Computed values

[HSE06 on r2SCAN geometries] amorphous In-Ga-Zn oxide (In:Ga:Zn = 1:1:2), O atom (neighbours Zn at 1.92 Å (which has 4 O), In at 2.13 Å (5 O), Ga at 2.16 Å (4 O), In at 2.21 Å (6 O); 2.45 Å from the defect) at an O vacancy (charge 0; the missing O was bonded to 2 Ga and 1 Zn; nearest metals Ga at 1.6 Å, Ga at 1.6 Å, Zn at 2.4 Å, Zn at 3.2 Å and Zn at 3.6 Å) (remark: such values missed their lab check; a learned potential made the glass): ¹⁷O NMR quadrupolar coupling parameter C_Q = -2.85 MHz, electric field gradient asymmetry parameter = 0.36
[HSE06 on r2SCAN geometries] amorphous InGaO_x (In/Ga = 3/1), O atom (bonded to 3 In at 2.14 to 2.18 Å), quenched structure 2, no defects (remark: such values missed their lab check; a learned potential made the glass; the sign means little, as η is near 1): ¹⁷O NMR quadrupolar coupling parameter C_Q = -3.84 MHz
[LC-ωPBE-D3(BJ)/SMD//B3LYP-D4 with no outer waters] reaction [Ba(H2O)9]²⁺ + C6H5O7³⁻ ⇌ [Ba(C6H5O7)(H2O)5]⁻ + 4 H2O in aqueous solution, ligand, in any protonation state: citrate (remark: the same calculation in ωB97M-V/SMD missed its lab check; the method's mean absolute error on like measurements is 8.8 log units): binding constant expressed as log10 K at 25 °C = 12.0
[r2SCAN-D4//ωB97X-D3(BJ)] gas-phase dissociation HfCp2(OH) → HfCp2 + OH (remark: not checked against measurements; a ground state's spin is unsure): bond cleavage energy at 0 K = 5.43 eV